Crystal; Functional; Remark; Result
isolated Al adatom on Co(0001) under 1.5% biaxial tensile strain; RPBE; -; "d(ad–Co), shortest, most stable site 2.42 Å; adatom z coordinate at its ground-state site, with the clean surface's topmost atom at z = 0 1.91 Å; QTAIM (Bader) charge at the minimum-energy site 0.80 e; unsigned Hirshfeld spin moment of the adatom in its ground-state adsorption site 0.04 μB; energy of the hcp hollow relative to the fcc hollow 0.029 eV"
isolated Ru adatom on Ta(110) with 25% Co in the top layer; PBEsol; "the adatom is metastable, as it's lower once it enters or rearranges the surface; it's partly embedded in the top layer; the added element's arrangement is assumed"; "d(ad–Co), shortest, most stable site 2.27 Å; adatom z coordinate at its ground-state site, with the clean surface's topmost atom at z = 0 0.61 Å; QTAIM (Bader) charge at the minimum-energy site -1.00 e; unsigned Hirshfeld spin moment of the adatom in its ground-state adsorption site 0.00 μB"
single Al adatom on bare CoSi2(111), ending in a Si-Co-Si trilayer; r2SCAN+rVV10; -; "nearest-neighbor Co distance at the saddle point of the minimum-barrier hop 2.35 Å; height above the topmost atom of the clean surface at the saddle point of the lowest-barrier hop 1.46 Å; Bader partial charge at the lowest-barrier hop's transition state 1.18 e; unsigned Hirshfeld spin moment of the adatom in the transition state for the easiest hop 0.00 μB"